Calculated properties

formula, symmetry, system, method, remark, result
Pb6S5 (1 1 0) surface, No. 12, 11.8 Å thick layer, N12, -, DOS within ~0.2 eV of E_F 0.256 states/eV per atom
SnGaMg4 (1 0 1) surface, No. 123, 11.4 Å thick layer, PBEsol, doubtful, DOS within ~0.2 eV of E_F 0.482 states/eV per atom
Ni4CoSc5, No. 123, -, r2SCAN, -, DOS within ~0.2 eV of E_F 0.586 states/eV per atom; spin polarization near the Fermi level 0.08 %; maximum site-projected spin moment 1.131 Bohr magnetons
EuAl2Ge2, P-3m1, "(11-20) surface, 6.3 Å film", r2SCAN, -, DOS within ~0.2 eV of E_F 0.589 states/eV per atom; spin polarization near the Fermi level 89.37 %; maximum site-projected spin moment 6.913 Bohr magnetons
AlMn5Nb4, No. 123, -, BEEF-vdW, -, DOS within ~0.2 eV of E_F 0.822 states/eV per atom; spin polarization near the Fermi level -55.62 %; maximum site-projected spin moment 0.686 Bohr magnetons
Bi2InTi5 (1 0 0) surface, No. 140, 10.6 Å thick layer, HSE06, -, DOS within ~0.2 eV of E_F 0.601 states/eV per atom
NiCuAl2, R3m, "(11-20) surface, 4.1 Å film", PBEsol, -, DOS within ~0.2 eV of E_F 0.704 states/eV per atom
Ta2ZrSi2, No. 127, -, r2SCAN+D3(BJ)-ATM+SOC, -, DOS within ~0.2 eV of E_F 0.214 states/eV per atom
AlCuTi, No. 187, -, r2SCAN-L, -, DOS within ~0.2 eV of E_F 0.758 states/eV per atom; avg. Fermi velocity v_F 3.045 10⁵ m/s
NbCoB2, Pnma, "(010) surface, 4.7 Å film", r2SCAN, -, DOS within ~0.2 eV of E_F 0.738 states/eV per atom
ScIBr, P21/m, "sheet, 4 layers", r2SCAN+D3(BJ), "doubtful: the cells may differ in a second way, such as a distortion that only some of them made, so their differences needn't come from the stated change", DOS within ~0.2 eV of E_F 0.678 states/eV per atom
ordered PdGe0.5Si0.5, No. 99, -, OFR2, -, DOS within ~0.2 eV of E_F 0.237 states/eV per atom; avg. Fermi velocity v_F 7.480 10⁵ m/s
Ga2Au2HfBa, No. 187, -, vdW-DF3-opt1, -, DOS within ~0.2 eV of E_F 0.506 states/eV per atom
Mg6In2Ga, P-62m, "(10-10) surface, 6.9 Å film", HSEsol+SOC, "doubtful: the k-mesh, or the interpolation on it, may be too coarse", DOS within ~0.2 eV of E_F 0.178 states/eV per atom
BiCa, No. 194, -, PBEsol, -, DOS within ~0.2 eV of E_F 0.342 states/eV per atom; avg. Fermi velocity v_F 7.720 10⁵ m/s
AuRhMg2 (1 1 0) surface, No. 225, 8.9 Å thick layer, r2SCAN, -, DOS within ~0.2 eV of E_F 0.424 states/eV per atom
Al2NiY, No. 65, -, r2SCAN, -, DOS within ~0.2 eV of E_F 0.572 states/eV per atom
Al3CoNb2, -, "thin (10-10)-oriented layer, thickness: approx. 13 Å, indexing: ordered cell", r2SCAN, -, DOS within ~0.2 eV of E_F 0.584 states/eV per atom
AlCuFeTi (1 1 0) surface, No. 216, 4.1 Å thick layer, PBEsol, -, DOS within ~0.2 eV of E_F 1.086 states/eV per atom
Ag3Au2, No. 12, -, vdW-DF-cx, -, DOS within ~0.2 eV of E_F 0.256 states/eV per atom
Co2RhMo (11-20) surface, No. 156, 8.0 Å thick layer, SOGGA, -, DOS within ~0.2 eV of E_F 1.304 states/eV per atom; spin polarization near the Fermi level -30.98 %; maximum site-projected spin moment 1.926 Bohr magnetons
Bi4Pt2Rh, -, "thin (001)-oriented layer, roughly 12 angstroms thick, using the ordered phase's crystallographic axes, outermost bismuth atoms replaced by antimony", HISS+SOC, -, DOS within ~0.2 eV of E_F 0.455 states/eV per atom
Ta2WMo3N4, P4mm, "(110) surface, 6.4 Å film", r2SCAN, -, DOS within ~0.2 eV of E_F 0.439 states/eV per atom
ordered CoIn0.2Al0.8 (1 0 1) surface, No. 123, 11.1 Å thick layer, PBEsol, -, DOS within ~0.2 eV of E_F 0.647 states/eV per atom; maximum site-projected spin moment 1.487 Bohr magnetons
CaRhBi, Pnma, "(010) surface, 9.3 Å film", rev-vdW-DF2, -, DOS within ~0.2 eV of E_F 0.715 states/eV per atom
L10 PtV (1 0 1) surface, -, 11.0 Å thick layer, r2SCAN, -, DOS within ~0.2 eV of E_F 0.901 states/eV per atom
CrHfSi (0 1 0) surface, No. 62, 5.1 Å thick layer, PBEsol, doubtful, DOS within ~0.2 eV of E_F 0.724 states/eV per atom; spin polarization near the Fermi level 5.02 %; maximum site-projected spin moment 2.285 Bohr magnetons
CrFeCoGa, F-43m, "(110) surface, 4.0 Å film", PBEsol, -, DOS within ~0.2 eV of E_F 1.207 states/eV per atom; spin polarization near the Fermi level -1.86 %; maximum site-projected spin moment 0.589 Bohr magnetons
GaZn8Ag2 (1 0 0) surface, No. 12, 6.7 Å thick layer, PBEsol, -, DOS within ~0.2 eV of E_F 0.265 states/eV per atom
Bi2GaIn6, -, "thin (001)-oriented layer, roughly 8 angstroms thick, using the ordered phase's crystallographic axes, outermost indium atoms replaced by mercury", HSE06, doubtful, DOS within ~0.2 eV of E_F 0.437 states/eV per atom
NbHf2CN2 (1 1 0) surface, No. 107, 11.2 Å thick layer, rMS-RPBEl, -, DOS within ~0.2 eV of E_F 0.302 states/eV per atom
Ir2TiCaGe, No. 119, -, mBEEF, -, DOS within ~0.2 eV of E_F 0.629 states/eV per atom